Simulation summary

[r²SCAN] wurtzite AlN in P63mc, Hf on Al's site next to Si on Al's site, charge 0 (remark: such values missed their lab check): initial-state shift in N 1s core-electron binding energy (ΔCEBE) from its perfect-crystal value, for a single atom 1.5 Å from the defect center = 0.12 eV, initial-state N 1s core-level shift (ΔBE) from the pristine host for one atom in the shell 2.5 Å from the defect center, 4th of the shell's 4 site classes in descending order of value = -0.05 eV, initial-state ΔBE(N 1s) w.r.t. perfect crystal (one atom at r = 2.5 Å from defect center, 3rd highest value of 4 site types at this r) = 0.08 eV, N 1s BE(defective) − BE(pristine), initial state only, single atom, 2nd highest value of 4 kinds of site at 2.5 Å from the defect centre = 0.23 eV, initial-state N 1s BE shift vs. pristine bulk (one atom at 2.5 Å from the defect center, highest-valued of 4 distinct environments there) = 0.37 eV, initial-state shift in N 1s core-electron binding energy (ΔCEBE) from its perfect-crystal value, for a single atom 3.3 Å from the defect center = 0.03 eV